Calculated properties

CuLa2Zn3 (Pmm2) was studied in r2SCAN, where its unscreened plasma energy of free electrons equals 3.79 eV, its least unscreened plasma energy over polarisations equals 3.56 eV, its lowest plasmon equals 12.17 eV, its plasmonic quality −ε1/ε2 at 633 nm equals 0.72, its sunlight absorbed by an opaque piece equals 33 % and its daylight through a 10 nm film equals 32 %.

Within r2SCAN, Ni2P4Sr (Fddd) is found to have a bulk modulus of 110 GPa.

F5PdZn (C2/c) was studied in r2SCAN, where its formation energy equals -1.89 eV/atom.

Within r2SCAN+rVV10, Br5Fr2In (I4mm) is found to have a formation energy of -1.53 eV/atom.